First-principles data

We ran r2SCAN on an H atom (neighbours Zn at 1.69 Å (which has 3 O), In at 1.98 Å (5 O); nearest O at 2.57 and 2.60 Å) at interstitial H (charge -1; as H on metal; nearest metals Zn at 1.7 Å, In at 2.0 Å, Zn at 2.5 Å, Zn at 3.2 Å and In at 3.3 Å) in amorphous In-Zn oxide (In:Zn = 5:1) (remark: such values missed their lab check, which had only other elements; a learned potential made the glass; usually not the lowest form at this charge) and found that its C_Q (e²qQ/h) of ²H is 0.036 MHz and its asymmetry parameter η of the electric field gradient tensor is 0.84.
When an H atom (of a hydroxyl; nearest O at 1.028 and 1.46 Å; its O has Ga at 1.87 Å (which has 4 O), In at 2.18 Å (6 O)) at interstitial H (charge +1; as a hydroxyl; nearest metals Ga at 2.3 Å, Zn at 2.5 Å, Ga at 2.7 Å, In at 2.7 Å and Ga at 3.0 Å) in amorphous mixed oxide of indium, gallium and zinc in the atomic proportions 3:2:1 is calculated with r2SCAN (remark: such values missed their lab check, which had only other elements; a learned potential made the glass), the C_Q (e²qQ/h) of ²H is 0.137 MHz and the asymmetry parameter η of the electric field gradient tensor is 0.15.
We ran HSE06 on r2SCAN geometries on an H atom (neighbours In at 1.90 Å (which has 5 O), In at 1.93 Å (5 O); nearest O at 2.66 and 2.70 Å) at an O vacancy holding two H (charge 0; as two H on metals; the missing O was bonded to 2 In and 2 Zn; nearest metals In at 2.2 Å, In at 2.2 Å, Zn at 2.4 Å, Zn at 3.1 Å and Zn at 3.1 Å) in amorphous mixed oxide of indium, gallium and zinc in the atomic proportions 2:1:3 (remark: such values missed their lab check, which had only other elements; a learned potential made the glass) and found that its C_Q (e²qQ/h) of ²H is 0.039 MHz and its asymmetry parameter η of the electric field gradient tensor is 0.73.
We ran LAK on r2SCAN geometries on an H atom (of a hydroxyl; nearest O at 0.975 and 2.60 Å; its O has In at 2.22 Å (which has 5 O), In at 2.30 Å (5 O), In at 2.44 Å (6 O); H at 1.70 Å) at two interstitial H from a split H2 (charge 0; as one H on metal and a hydroxyl; the metals nearest to either H are Zn at 1.7 Å, In at 2.1 Å, In at 2.6 Å, In at 2.8 Å and In at 2.9 Å) in amorphous In-Zn oxide (In:Zn = 2:1) (remark: such values missed their lab check, which had only other elements; a learned potential made the glass) and found that its C_Q (e²qQ/h) of ²H is 0.270 MHz and its asymmetry parameter η of the electric field gradient tensor is 0.02.
We ran HSE06 on r2SCAN geometries on an H atom (neighbours Zn at 1.66 Å (which has 3 O), Ga at 1.71 Å (3 O); nearest O at 2.44 and 2.48 Å) at an O vacancy with one H 2.4 Å away (charge -1; as H on metal; the missing O was bonded to 3 In and 1 Ga; the metals nearest to the vacant site are Ga at 1.4 Å, In at 1.9 Å, In at 2.1 Å, In at 2.5 Å and Ga at 3.4 Å) in amorphous form of InGaZnO4 (remark: such values missed their lab check, which had only other elements; a learned potential made the glass; it may ionize in a larger cell; metals trap two of the electrons, and in HSE06 such forms are almost never as stable as charge +1) and found that its C_Q (e²qQ/h) of ²H is 0.091 MHz and its asymmetry parameter η of the electric field gradient tensor is 0.06.
We ran HSE06 on r2SCAN geometries on an H atom (neighbours Ga at 1.55 Å (which has 3 O), Ga at 2.17 Å (3 O); nearest O at 2.43 and 2.49 Å; H at 2.13 Å) at an O vacancy holding two H (charge 0; as two H on metals; the missing O was bonded to 3 Ga; nearest metals Ga at 1.7 Å, Ga at 1.9 Å, Ga at 2.3 Å, Ga at 3.3 Å and Ga at 3.4 Å) in a-GaZnO (Ga:Zn = 5:1) (remark: such values missed their lab check, which had only other elements; a learned potential made the glass) and found that its C_Q (e²qQ/h) of ²H is 0.080 MHz and its asymmetry parameter η of the electric field gradient tensor is 0.20.
We ran LAK on r2SCAN geometries on an H atom (of a hydroxyl; nearest O at 0.987 and 1.78 Å; its O has Zn at 2.00 Å (which has 5 O), In at 2.15 Å (5 O)) at an O vacancy holding two H (charge +2; as one H on metal and a hydroxyl; the missing O was bonded to 2 In and 1 Zn; nearest metals Zn at 1.9 Å, In at 2.0 Å, In at 2.0 Å, In at 3.2 Å and Zn at 3.9 Å) in a-InZnO (In:Zn = 1:2) (remark: such values missed their lab check, which had only other elements; a learned potential made the glass) and found that its C_Q (e²qQ/h) of ²H is 0.226 MHz and its asymmetry parameter η of the electric field gradient tensor is 0.01.
When an H atom (neighbours Ga at 1.65 Å (which has 5 O), Ga at 1.72 Å (4 O); nearest O at 2.43 and 2.43 Å) at interstitial H (charge -1; as H on metal; nearest metals Ga at 1.6 Å, Ga at 1.7 Å, Ga at 2.7 Å, Ga at 3.1 Å and Ga at 3.1 Å) in amorphous In-Ga oxide (In:Ga = 1:5) is calculated with HSE06 on r2SCAN geometries (remark: such values missed their lab check, which had only other elements; a learned potential made the glass; usually not the lowest form at this charge), the C_Q (e²qQ/h) of ²H is 0.083 MHz and the asymmetry parameter η of the electric field gradient tensor is 0.33.
We ran r2SCAN on an H atom (neighbours Ga at 1.77 Å (which has 4 O), In at 1.91 Å (4 O); nearest O at 2.54 and 2.71 Å) at interstitial H (charge -1; as H on metal; nearest metals Ga at 1.8 Å, In at 1.9 Å, Ga at 3.1 Å, Ga at 3.3 Å and Ga at 3.3 Å) in amorphous mixed oxide of indium, gallium and zinc in the atomic proportions 1:3:2 (remark: such values missed their lab check, which had only other elements; a learned potential made the glass; usually not the lowest form at this charge; includes a lasting rearrangement of the glass) and found that its C_Q (e²qQ/h) of ²H is 0.072 MHz and its asymmetry parameter η of the electric field gradient tensor is 0.07.
We ran HSE06 on r2SCAN geometries on an H atom (neighbours In at 1.81 Å (which has 4 O), In at 2.09 Å (4 O); nearest O at 2.38 and 2.59 Å) at an O vacancy holding one H (charge +1; as H on metal; the missing O was bonded to 3 In and 1 Zn; nearest metals In at 2.0 Å, In at 2.3 Å, Zn at 2.6 Å, In at 2.7 Å and In at 3.6 Å) in a-InZnO (In:Zn = 1:3) (remark: such values missed their lab check, which had only other elements; a learned potential made the glass) and found that its C_Q (e²qQ/h) of ²H is 0.044 MHz and its asymmetry parameter η of the electric field gradient tensor is 0.57.
We ran r2SCAN on an H atom (neighbours Ga at 1.58 Å (which has 4 O), Zn at 1.90 Å (3 O); nearest O at 2.49 and 2.65 Å) at interstitial H (charge -1; as H on metal; nearest metals Ga at 1.6 Å, Zn at 1.9 Å, Ga at 3.0 Å, Ga at 3.3 Å and Ga at 3.6 Å) in amorphous Ga-Zn oxide (Ga:Zn = 2:1) (remark: such values missed their lab check, which had only other elements; a learned potential made the glass; usually not the lowest form at this charge; includes a lasting rearrangement of the glass) and found that its C_Q (e²qQ/h) of ²H is 0.064 MHz and its asymmetry parameter η of the electric field gradient tensor is 0.42.
When an H atom (neighbours Ga at 1.68 Å (which has 4 O), In at 1.90 Å (5 O); nearest O at 2.30 and 2.40 Å) at interstitial H (charge -1; as H on metal; nearest metals Ga at 1.7 Å, In at 1.9 Å, Ga at 3.0 Å, In at 3.2 Å and In at 3.4 Å) in a-InGaO (In:Ga = 2:1) is calculated with LAK on r2SCAN geometries (remark: such values missed their lab check, which had only other elements; a learned potential made the glass; the structure isn't a minimum in HSE06; usually not the lowest form at this charge), the C_Q (e²qQ/h) of ²H is 0.064 MHz and the asymmetry parameter η of the electric field gradient tensor is 0.40.